compound, system, theory, remark, net growth per cycle (GPC) of Ir at 100 °C [atoms/nm²], net growth per cycle (GPC) of Ir at 200 °C [atoms/nm²], net growth per cycle (GPC) of Ir at 300 °C [atoms/nm²], net growth per cycle (GPC) of Ir at 400 °C [atoms/nm²]
"thermal ALD of Ir on Ir(111) from Ir(C2H4)2Cp, then HCOOH", "doses: 10 Pa for 2 s then 100 Pa for 10 s, with 5 s purges", a mean-field microkinetic model on r²SCAN+rVV10//rev-vdW-DF2 (worse than guessing on published processes), "this model missed its lab check; the model has no sink for the precursor's carbon, so any that stays limits growth; no growth of Ir, with solid C favoured; that may be false, as this functional puts deposition too far uphill", 0.00, 0.00, 0.00, 0.00